Simulation summary

model SiOCH: methylated a-SiO₂, 2.8 Si-CH₃ nm⁻², 1.4 OH nm⁻², reaction OH* + imidazole → N2C3H3* + H2O, 1.45 nm² cell | rev-vdW-DF2//r2SCAN+rVV10 (remark: r2SCAN+rVV10 missed its lab check on barriers; one patch of a glass that a learned potential made; the slab may have a lower form) | activation barrier from the adsorbed state: 2.35 eV | saddle-point energy relative to the isolated reactants: 1.32 eV